We ran DFT-PBEsol on Bi on Ag's site at the 1/2⟨110⟩ edge dislocation in Ag (Fm-3m) (Burgers vector 1/2⟨110⟩, line along ⟨112⟩, glide plane (111), one defect per 9.9 Å of line) and found that its shortest interatomic distance to Bi in the bulk crystal is 2.94 Å and its net charge on the bismuth atom from Löwdin population analysis, in the bulk is -0.69 e.